{"formula": "monoclinic HfO2", "sg": "#14", "case": "fluorine atom occupying an oxygen lattice site, threefold-coordinated O site, -1 charge state", "xc": "GGA-PBEsol", "remark": "sensitive to a small gap between the defect's levels", "k_stretch(F–Hf) for the nearest Hf [eV/Å²]": 3.4, "k_stretch(F–Hf) for the 2nd closest Hf atom to F [eV/Å²]": 2.7, "F–Hf stretching force constant for the 3rd nearest Hf atom [eV/Å²]": 0.9, "k_stretch(F–O) for the nearest O [eV/Å²]": 3.5, "k_stretch(F–O) for the 2nd closest O atom to F [eV/Å²]": 3.3}